With RPBE ΔSCF on r2SCAN+rVV10 geometries, we obtain for a surface Ru atom (bonded to 6 Al and 4 Ru, and to C of the adsorbate; 0.1 Å above the adsorbate-free surface's top heavy atom; one of 2 alike) beside intact adsorbed RuCp2 on clean RuAl(110) (coverage 1.00 per nm²) (remark: its lab check passed, but had no case like this; at best metastable, as a reacted form is lower) a Ru 3d5/2 chemical shift referenced to the substrate's own Ru 3d5/2 line of -0.03 eV.
Calculations on a Ru atom (bonded to 9 C, and to Si of the surface) of intact adsorbed RuCp2 on bare Si(100) in the p(2×2) buckled-dimer reconstruction (coverage 0.85 per nm²) with HSE06 ΔSCF on r2SCAN+rVV10 geometries (remark: not checked against measurements; partly dissociated, with a bond stretched by over 18%; less sure for a transition metal in a compound) yield a core-level Ru 3d5/2 binding-energy shift (relative to Ru bonded to 10 C in gaseous RuCp2) of 0.00 eV.
Calculations on a Ru atom (in C14H17Ru; bonded to 10 C) of the adsorbed product of the step Ru(EtCp)2 → C14H17Ru* + H* (Ru(EtCp)2 dissociates at a C-H bond of an ethyl's CH3) on Ir(111), with a quarter layer of O in fcc hollows (2×2) (coverage 0.98 per nm²) with r2SCAN ΔSCF on r2SCAN+rVV10 geometries (remark: not checked against measurements; the product may have lower forms; less sure for a transition metal in a compound) yield a core-level Ru 3d5/2 binding-energy shift (relative to Ru bonded to 10 C in gaseous Ru(EtCp)2, after adding the adsorbate-free surface's work function) of 0.03 eV, an initial-state part of the Ru 3d5/2 shift (relative to Ru bonded to 10 C in gaseous Ru(EtCp)2, after adding the adsorbate-free surface's work function) of 1.42 eV and a final-state (screening) part of the Ru 3d5/2 shift (relative to Ru bonded to 10 C in gaseous Ru(EtCp)2, after adding the adsorbate-free surface's work function) of -1.39 eV.
Calculations on a Ru atom (in C8H10O2Ru; bonded to 6 C, and to 3 Mo of the surface) of the adsorbed product of the step Ru(dmbd)(CO)3 → Ru(dmbd)(CO)2* + CO* (dmbd = 2,3-dimethylbutadiene) on bare Mo(110) (coverage 0.89 per nm²) with PBEsol ΔSCF on r2SCAN+rVV10 geometries (remark: not checked against measurements; the product may have lower forms; less sure for a transition metal in a compound) yield a core-level Ru 3d5/2 binding-energy shift (relative to Ru bonded to 7 C in gaseous Ru(dmbd)(CO)3, after adding the adsorbate-free surface's work function) of -2.29 eV.
With r2SCAN ΔSCF on r2SCAN+rVV10 geometries, we obtain for a Ru atom (in a molecule with no bond to the surface; bonded to 10 C) of intact adsorbed (2,4-dimethylpentadienyl)(ethylcyclopentadienyl)ruthenium on amorphous SiO₂ with 4.1 OH groups/nm² (coverage 0.69 per nm²) (remark: not checked against measurements; one small patch, and a learned potential made the glass; the surface is metastable, as it has a lower form; less sure for a transition metal in a compound) a core-level Ru 3d5/2 binding-energy shift (relative to Ru bonded to 10 C in gaseous Ru(EtCp)(dmpd)) of 0.26 eV, an initial-state part of the Ru 3d5/2 shift (relative to Ru bonded to 10 C in gaseous Ru(EtCp)(dmpd)) of 0.87 eV and a final-state (screening) part of the Ru 3d5/2 shift (relative to Ru bonded to 10 C in gaseous Ru(EtCp)(dmpd)) of -0.61 eV.
With r2SCAN ΔSCF on r2SCAN+rVV10 geometries, we obtain for a Ru atom (in C10H9Ru; bonded to 8 C, and to 3 Ru of the surface) of reacted RuCp2 (split into C10H9Ru (on Ru) and H (on Ru)) on bare Ru(0001) slab (coverage 0.99 per nm²) (remark: not checked against measurements; other products may be lower; less sure for a transition metal in a compound) a core-level Ru 3d5/2 binding-energy shift (relative to Ru bonded to 10 C in gaseous RuCp2, after adding the adsorbate-free surface's work function) of -0.65 eV, an initial-state part of the Ru 3d5/2 shift (relative to Ru bonded to 10 C in gaseous RuCp2, after adding the adsorbate-free surface's work function) of 2.25 eV and a final-state (screening) part of the Ru 3d5/2 shift (relative to Ru bonded to 10 C in gaseous RuCp2, after adding the adsorbate-free surface's work function) of -2.90 eV.
With r2SCAN ΔSCF on r2SCAN+rVV10 geometries, we obtain for a Ru atom (bonded to 8 C) of intact adsorbed RuCpEt(CO)2 on amorphous Al₂O₃ with 7.2 OH groups/nm² (coverage 0.90 per nm²) (remark: not checked against measurements; one small patch, and a learned potential made the glass; the surface is metastable, as it has a lower form; less sure for a transition metal in a compound) a core-level Ru 3d5/2 binding-energy shift (relative to Ru bonded to 8 C in gaseous RuCpEt(CO)2) of -0.03 eV, an initial-state part of the Ru 3d5/2 shift (relative to Ru bonded to 8 C in gaseous RuCpEt(CO)2) of 0.76 eV and a final-state (screening) part of the Ru 3d5/2 shift (relative to Ru bonded to 8 C in gaseous RuCpEt(CO)2) of -0.79 eV.